Calculated properties

1. Ti3SiO6 (P4/nmm): r2SCAN+U magnetic moment 0.00 Bohr magnetons per atom
2. Ni23P6 (Fm-3m): DFT (PBEsol) magnetic moment 0.00 Bohr magnetons per atom
3. RuSnSi2As5 (P-1): r2SCAN+rVV10 cell volume per atom 20.6 Å^3/atom
4. Mn2Si3O8 (P-1): hybrid DFT (HSE06) calculated E_gap 3.31 eV
5. NdHfAl2 (R-3m): DFT (r2SCAN) (remark: 4f moments left out) magnetic moment 0.00 Bohr magnetons per atom
6. La2Zn3P4 (Pmc21): r2SCAN+rVV10 heat of formation -0.98 eV/atom
7. Rb2CuPd2S4 (Pm): r2SCAN+rVV10 density ρ 4.46 g/cm^3, decomposition energy (negative if stable) 36 meV/atom
8. NaHg4SbTe3 (P-43m): DFT (r2SCAN) elastic shear modulus 16 GPa, Young's modulus of elasticity 41 GPa